Compound & Symmetry & Case & Method & Magnetic moment per atom [μB/atom] \\
\hline
CrO2 & - & film, in (001) orientation,, about 7 Å thick, with Se for the outermost O & GGA-PBEsol & 0.68 \\
Mn2AlSb & P21 & - & r²SCAN & 1.33 \\
CoNiPt2 & I4/mmm & - & r²SCAN & 0.97 \\
MnP & - & film, in (001) orientation,, about 9 Å thick & PW91 & 0.91 \\
BaCuCoAs2 & I-4m2 & - & GGA-PBE & 0.16 \\
Cr4S3OBr4 & - & nanosheet & LDA & 1.00 \\
ordered CeAlGe0.5Si0.5 & Imm2 & - & PBE+D3(BJ) & 0.28 \\
Fe2Si (001) & I4/mmm & 13.2 Å film & WC & 0.93 \\